formula	case	method	remark	ΔE_uptake of the ligand [eV]
surface-fluorinated α-Al2O3(0001), 15.3 F nm⁻²	reaction Al* + F* + H2(g) → AlH* + HF(g) at a top Al atom (originally bonded to 3 O and 3 F), 1.37 nm² surface cell	HSE06-D3(BJ)//r2SCAN+rVV10	not checked against measurements	1.92
Cl-terminated m-HfO2(-111) (9.2 Cl nm⁻²)	reaction Hf* + en(g) → Hf(en)* (en = ethylenediamine) at a top Hf atom (originally bonded to 4 O and 3 Cl), 1.31 nm² surface cell	ωB97M-V//r2SCAN+rVV10	not checked against measurements; includes the strain of a crowded layer; may include a rearrangement of the surface	-2.36
α-AlF3(01-12) at the pentacoordinated surface site	reaction Al* + F* + SiCl4(g) → AlCl* + SiFCl3(g) at a top Al atom (originally bonded to 5 F), 1.92 nm² surface cell	HSE06-D3(BJ)//r2SCAN+rVV10	not checked against measurements; a state may be metastable	0.47
bare beta-Ga2O3(010)	reaction Ga* + Hhfac(g) → Ga(hfac)* + H* (on O) at a top Ga atom (originally bonded to 3 O), 1.37 nm² surface cell	r2SCAN+rVV10	not checked against measurements; the surface is metastable, as it has a lower form	-3.30
clean (10-10) facet of wurtzite-structure ZnO	reaction Zn* + Htfac(g) → Zn(tfac)* + H* (on O) (tfac = trifluoroacetylacetonate) at a top Zn atom (originally bonded to 3 O), 1.34 nm² surface cell	ωB97M-V//r2SCAN+rVV10	not checked against measurements	-2.60
β-ZrF4(100) with one added ZrF4 unit	reaction Zr(PMe3)* + PMe3(g) → Zr(PMe3)2* at the added Zr atom (originally bonded to 6 F), 1.54 nm² cell	ωB97M-V//r2SCAN+rVV10	not checked against measurements; a state may be metastable	-1.13
ZrF4 in the amorphous phase	reaction Zr(hfac)* + F* + Hhfac(g) → Zr(hfac)2* + HF(g) at a top Zr atom (originally bonded to 6 F), 1.39 nm² surface cell	HSE06-D3(BJ)//r2SCAN+rVV10	not checked against measurements; crowded by its periodic images; one site of one small amorphous model	-0.28
HfF4 in the amorphous phase	reaction Hf(NMe2)* + F* + Ga(NMe2)3(g) → Hf(NMe2)2* + GaF(NMe2)2(g) at a top Hf atom (originally bonded to 6 F), 1.39 nm² surface cell	r2SCAN+rVV10	not checked against measurements; one site of one small amorphous model	0.44
InF3(01-12) facet	reaction In(OCH3)* + F* + CH3OH(g) → In(OCH3)2* + HF(g) at a top In atom (originally bonded to 6 F), 1.17 nm² surface cell	HSE06-D3(BJ)//r2SCAN+rVV10	not checked against measurements	0.21
amorphous SiO2 (1.4 free OH per nm²)	reaction Si* + Hacnac(g) → Si(acnac)* + H* (on O) (acnac = 4-iminopent-2-en-2-olate) at a top Si atom (originally bonded to 4 O), 1.45 nm² surface cell	rev-vdW-DF2//r2SCAN+rVV10	not checked against measurements; a state may be metastable; one patch of a glass that a learned potential made; the site is in a strained three-membered ring; the surface is metastable, as it has a lower form	-1.71
MgO(100) at zero adsorbate coverage	reaction Mg* + Htfac(g) → Mg(tfac)* + H* (on O) (tfac = trifluoroacetylacetonate) at a top Mg atom (originally bonded to 5 O), 1.41 nm² surface cell	ωB97M-V//r2SCAN+rVV10	not checked against measurements	-1.81